Computed values

r²SCAN + spin-orbit coupling gives Rb2Cd2Se2S (C2/m) a valence-band ΔSO of 0.21 eV, an energy separation of the spin-split valence bands of 0.00 meV, a valence-band spin-splitting coefficient α of 0.00 eV Å, a spin splitting of the conduction band of 0.00 meV and a linear spin-splitting coefficient of the conduction band of 0.00 eV Å.

r²SCAN + spin-orbit coupling gives barium thorium arsenide (BaThAs2) (No. 166) a valence-band ΔSO of 0.27 eV, an energy separation of the spin-split valence bands of 0.00 meV, a valence-band spin-splitting coefficient α of 0.00 eV Å, a spin splitting of the conduction band of 0.00 meV and a linear spin-splitting coefficient of the conduction band of 0.00 eV Å.

r²SCAN + spin-orbit coupling predicts that Ag2CuVTe4 (P-42m) has a valence-band ΔSO of 0.28 eV, an energy separation of the spin-split valence bands of 3 meV, a valence-band spin-splitting coefficient α of 0.17 eV Å, a spin splitting of the conduction band of 0.00 meV and a linear spin-splitting coefficient of the conduction band of 0.06 eV Å.

r²SCAN + spin-orbit coupling gives rock salt rubidium bromide a valence-band ΔSO of 0.49 eV, an energy separation of the spin-split valence bands of 0.00 meV, a valence-band spin-splitting coefficient α of 0.00 eV Å, a spin splitting of the conduction band of 0.00 meV and a linear spin-splitting coefficient of the conduction band of 0.00 eV Å.

r²SCAN + spin-orbit coupling gives ordered Sr0.5Ca0.5S (No. 166) a valence-band ΔSO of 0.098 eV, an energy separation of the spin-split valence bands of 0.00 meV, a valence-band spin-splitting coefficient α of 0.00 eV Å, a spin splitting of the conduction band of 0.00 meV and a linear spin-splitting coefficient of the conduction band of 0.00 eV Å.

r²SCAN + spin-orbit coupling predicts that cadmium gold iodide (CdAu2I4) (No. 82) has a valence-band ΔSO of 0.39 eV, an energy separation of the spin-split valence bands of 0.00 meV, a spin splitting of the conduction band of 0.00 meV and a linear spin-splitting coefficient of the conduction band of 0.12 eV Å.

r²SCAN + spin-orbit coupling predicts that Sr2CdAsP (Cmc21) has a valence-band ΔSO of 0.14 eV, an energy separation of the spin-split valence bands of 0.00 meV, a valence-band spin-splitting coefficient α of 0.14 eV Å, a spin splitting of the conduction band of 0.00 meV and a linear spin-splitting coefficient of the conduction band of 0.08 eV Å.

r²SCAN + spin-orbit coupling gives Ag3IBr2 (No. 44) a valence-band ΔSO of 0.31 eV, an energy separation of the spin-split valence bands of 6 meV, a valence-band spin-splitting coefficient α of 0.25 eV Å and a spin splitting of the conduction band of 0.00 meV.